Calculated properties

Compound & Space group & System & Functional & Remark & Result \\
\hline
Ta$_{3}$MoN$_{4}$ & P2/m & - & HSE06 & doubtful: it includes the strain energy of another functional's geometry & E$_{form}$ -0.86 eV per atom \\
YNi$_{4}$GaAl$_{2}$ & R$\bar{3}$m & - & r2SCAN+rVV10 & - & computed band gap E$_{g}$ 0.00 eV \\
Pb8Se3S3Te2 & F222 & - & GGA-PBEsol & - & E$_{form}$ -0.46 eV per atom \\
MgAl$_{2}$O$_{4}$ & Cmcm & substitutional cadmium on the aluminum site (Cd$_\text{Al}$), 1 out of 20 & GGA-PBEsol & - & cell spin magnetic moment 1 μ_B; highest spin magnetic moment among all atomic sites 0.242 μ_B \\